Calculated properties

Calculations on Al at an interstitial site in 4H-carborundum (4H structure, net charge +1) with DFT-HSE06 (remark: from a small supercell, whose images affect the defect strongly) yield an on-site spring constant k_min of aluminum in the most compliant direction of 19.4 eV/Å², an Al self-force constant in the principal direction of intermediate stiffness of 22.4 eV/Å² and a largest eigenvalue of the on-site force-constant matrix of Al of 41.4 eV/Å².